Calculated properties

rev-vdW-DF2 run on PbCdSbCl (space group #156) finished: ρ = 6.422 g/cm^3, average nearest-neighbour interatomic distance = 2.958 angstrom, length of lattice vector a = 3.797 angstrom, c = 19.75 angstrom, Sb-site bond length averaged over the 3 nearest neighbours = 2.891 angstrom
PBE run on MnAl (space group #123) (remark: not the ground state) finished: N(E) within ~0.4 eV of EF = 1.348 states/eV per atom, maximum local spin moment = 1.659 Bohr magnetons [lab value: MnAl (τ, P4/mmm): ordered moment 1.94 μB (for Mn)]
PBE run on ReMoS4, 2D sheet, -1.2% in-plane biaxial strain finished: theoretical bandgap = 0.00 eV
r2SCAN run on KAlNb2O6 (space group P4/mmm), on the lattice of KScNb2O6 finished: N(E) within ~0.2 eV of EF = 0.186 states/eV per atom
PBEsol run on GeSi2 (space group #156), under uniaxial strain of -1% in the [0001] direction finished: E(ε) − E(0) = 1.109 meV/atom, uniaxial normal stress (compression negative) = -1.670 GPa
PBEsol run on tetragonal pentatantalum trisilicide, ε_biax = +2.4% in the (001) plane, all other strains zero finished: N(E) within ~0.4 eV of EF = 0.383 states/eV per atom, E(ε) − E(0) = 28.94 meV/atom, average in-plane stress (σxx + σyy)/2 (tensile > 0) = 11.74 GPa
PW91 run on 3C-silicon carbide, under an applied pressure of 7.5 GPa finished: theoretical direct gap Eg,dir = 4.592 eV [lab value: SiC (3C, F-43m) at ambient pressure: smallest direct gap 6.0 eV (298 K)]
PBEsol run on H2CdGeO4 (space group #6), (001) plane strained biaxially by -2% finished: atomic volume = 8.7 Å3/atom
PBEsol run on delafossite TaAgN2 (space group #166), (11-20) plane strained biaxially by +1% finished: directionally averaged hole effective mass (harmonic mean) = 0.328 m0
r2SCAN run on silver gallium telluride (space group #166) (remark: doubtful: it includes the strain energy of another functional's geometry) finished: enthalpy of formation = -0.15 eV/atom [lab value: AgGaTe2 (I-42d): formation enthalpy -119.6 kJ/mol (298 K, EMF)]
PBE run on Zr2HfGeO8 (space group #115) finished: ρ = 6.903 g/cm^3, average nearest-neighbour interatomic distance = 2.018 angstrom, length of lattice vector a = 3.549 angstrom, c = 10.73 angstrom, Ge-site bond length averaged over the 4 nearest neighbours = 1.979 angstrom
PBEsol run on Mo5B6 (space group #65) finished: N(E) within ~0.4 eV of EF = 0.398 states/eV per atom
rev-vdW-DF2 run on Re4S3Te5 (space group P3m1) finished: enthalpy of formation = 0.07 eV/atom
PBE run on RuHfSr2O6 (space group #12) finished: N(E) within ~0.2 eV of EF = 0.268 states/eV per atom, spin polarization ratio near the Fermi energy = -98.28 %, maximum local spin moment = 1.395 Bohr magnetons
PBEsol run on TiZr2TaSi4 (space group Pmm2) finished: enthalpy of formation = -0.51 eV/atom
PET-OMat-S (machine-learned potential) run on Zr3Si3N8 (space group R3) finished: softest optical mode frequency at q = 0 (negative if unstable) = 106.0 cm⁻¹
PBE run on thiospinel CuIr2S4 (space group Fd-3m), -1.5% biaxial strain in the (001) plane finished: ρ = 7.939 g/cm^3, average nearest-neighbour interatomic distance = 2.330 angstrom, shortest S–neighbor distance in the first coordination shell = 2.314 angstrom, maximum first-shell bond length around sulfur = 2.382 angstrom, out-of-plane strain normal to (001) = 1.477 % [lab value: unstrained CuIr2S4 (cuproiridisite, Fd-3m): density 7.84 g/cm³]
PBEsol run on W2TeMoO12 (space group #47) finished: enthalpy of formation = -1.79 eV/atom
PBE run on TaSbO5 (space group #6) finished: enthalpy of formation = -2.03 eV/atom
PBE run on TaNbMoP3 (space group P3m1), +2% biaxial strain in the (0001) plane, other dimensions held finished: theoretical bandgap = 0.00 eV
PBE0 run on InCr2LiF8 (space group #97), spin-unpolarized (remark: doubtful: it includes the strain energy of another functional's geometry) finished: E − E(FM start) = 2888 meV per Cr atom
PBEsol run on Mn2ZnSe4 (space group #227), under uniaxial strain of +1% in the [001] direction finished: atomic volume = 20.5 Å3/atom
LDA run on SnTiS3Se, 2D sheet, +1% in-plane biaxial strain finished: N(E) within ~0.2 eV of EF = 0.194 states/eV per atom, E(ε) − E(0) = 1.433 meV/atom, mean in-plane 2D stress (positive = tensile) = 0.838 N/m
PBE run on ordered Zr0.5Hf0.5O2 (space group #115) finished: softest optical mode frequency at q = 0 (negative if unstable) = 54.31 cm⁻¹, mean high-frequency relative permittivity = 5.256